## Si$_2$SSe$_3$ in C2
PBEsol results
density: 3.668 g/cm³
mean distance to the nearest neighbour: 2.232 Å
lattice constant a: 8.106 Å
lattice constant b: 8.961 Å
lattice constant c: 8.107 Å
β of the conventional cell: 91.06 °

## CaPb$_3$I$_8$, two-dimensional crystal, +0.75% biaxial strain in its plane
r2SCAN+rVV10 results
lowest optical phonon at the zone centre (negative if imaginary): 25.42 cm⁻¹